In the lab, Fe3P (I-4) shows a formation enthalpy of -40 kcal/mol (298 K). We ran LAK on Fe3P [I-4] and found that its formation energy is -0.16 eV/atom.
We ran r²SCAN+rVV10 on matlockite-type BiOI and found that its formation energy is -1.10 eV/atom.
When willemite-type Zn2GeO4 is calculated with r²SCAN+rVV10, the formation energy is -1.77 eV/atom.
In the lab, Ag2CrO4 (Pnma) shows a formation enthalpy of -712 kJ/mol, or -1.05 eV/atom (298 K). We ran DFT-LDA on orthorhombic Ag2CrO4 and found that its formation energy is -1.24 eV/atom.